Computed values

| Formula | Symmetry | Case | Functional | Remark | Result |
|---|---|---|---|---|---|
| CsScS2 | R-3m | - | DFT (LDA) | doubtful: it includes the strain energy of another functional's geometry | formation energy -1.88 eV per atom |
| Zr5B4 | R-3m | - | DFT (r2SCAN) | - | volume 16.1 Å³ per atom |
| RuO2 | P42/mnm | - | DFT (r2SCAN) | - | density of states within about 0.2 eV of the Fermi level 0.509 states/eV per atom |
| Ti5Al2C3 | R-3m | biaxial ε_∥ = -2%, (11-20) plane | r2SCAN+rVV10 | - | density of states within about 0.2 eV of the Fermi level 0.307 states/eV per atom |